When a sheet of SnSe (-0.75% biaxial strain in its plane) is calculated with PW91, the VBM depth below vacuum is 4.36 eV.